Simulation summary

| Compound | Case | Theory | Remark | Energy of the transition state less that on the clean surface, both relative to the gas [eV] |
|---|---|---|---|---|
| the reaction Ir(C2H4)2(acac)* → Ir(CH3C(O)CC(CH3)O)(C2H4)2* + H* on Ir(111) precovered with 7.4 Si per nm² | 1.61 nm² cell, acac: acetylacetonate | rev-vdW-DF2 | this method missed its lab check on clean surfaces' barriers; the clean surface's value is doubtful | 0.07 |
| reaction Rh(cod)(Cp)* → Rh(cyclo[CCHCHCHCH])(cod)* + H* on Rh(211) precovered with 7.9 NH per nm² | 1.78 nm² cell, cod: 1,5-cyclooctadiene | rev-vdW-DF2 | this method missed its lab check on clean surfaces' barriers; it binds differently on the clean surface | 2.65 |
| the reaction (CH3)3CNH2* → CH3C(CH2)(CH3)NH2* + H* on Ru(0001) precovered with 2.5 acac per nm² | 1.59 nm² cell, acac: acetylacetonate | rev-vdW-DF2 | this method missed its lab check on clean surfaces' barriers; the clean surface's cell may differ in width | 0.41 |
| dissociation of adsorbed HCOOH into adsorbed HCOO and H on I-precovered Mo(321) (5.4 I atoms per nm²) | 1.11 nm² cell | optB88-vdW//rev-vdW-DF2 | the same calculation in rev-vdW-DF2 missed its lab check on clean surfaces' barriers | 0.85 |